1. rhombohedral ordered K$_{0.5}$Na$_{0.5}$HgBr$_3$ (space group R-3), (11-20) surface, 3.6 Å film: HSE12+SOC calculated band gap 4.29 eV
2. tetragonal Al4 Ge2 Ni1 Sc2 (space group I4/mmm), (101) surface, 7.8 Å film: HSEsol calculated band gap 0.00 eV
3. orthorhombic ordered Cd$_{0.8}$Zn$_{0.2}$S (space group Imm2), (100) surface, 8.1 Å film: PBEsol+D3(BJ) calculated band gap 1.76 eV
4. hexagonal N3 Ru1 Ta2 (space group P-62m), (10-10) surface, 4.4 Å film: HSE12 calculated band gap 0.00 eV
5. Nb6WPd (space group I4/mmm), (100) surface, 6.9 Å film: r2SCAN calculated band gap 0.00 eV
6. trigonal Al2 Mg2 S3 Te2 (space group P-3m1): rVV10 calculated band gap 2.01 eV
7. orthorhombic Au1 Nb1 (space group Cmme): HSEsol+SOC calculated band gap 0.00 eV
8. trigonal ordered Cd$_{0.25}$Zn$_{0.75}$Se$_{0.5}$Te$_{0.5}$ (space group P3m1), (11-20) surface, 10.5 Å film: HISS calculated band gap 2.55 eV
9. K2Pb2AsSb (space group P3m1): PBEsol calculated band gap 0.34 eV
10. tetragonal Cu1 Nb3 Ru4 (space group I4/mmm), (100) surface, 6.6 Å film: HSE06 calculated band gap 0.00 eV
11. monoclinic Pt1 S6 Sn2 (space group C2/m), 2D sheet, 1 layer: rev-vdW-DF2 calculated band gap 1.48 eV
12. orthorhombic S3 Sr1 (space group Aea2): r2SCAN calculated band gap 1.32 eV
13. MgGaAlS3Se (space group P1): mTASK calculated band gap 4.44 eV
14. tetragonal B2 Nb3 (space group P4/mbm), (101) surface, 4.3 Å film: PBEsol calculated band gap 0.00 eV [measured: bulk B2 Nb3 (P4/mbm): band gap = 0 eV (metallic, no gap)]
15. orthorhombic Ge1 Hf1 Nb2 (space group Cmcm), (001) surface, 4.1 Å film: r2SCAN calculated band gap 0.00 eV
16. monoclinic Br1 F2 Hg1 Rb1 (space group P2$_1$/m), (010) surface, 4.8 Å film: HSE06 calculated band gap 4.06 eV